Computed values

formula, space group, case, method, remark, substitution energy [eV]
strontium tungstate, "C2/c, no. 15", "lead on the strontium site (Pb_Sr), 1 in 4", AM05, doubtful: it includes the strain energy of another functional's geometry, 4.48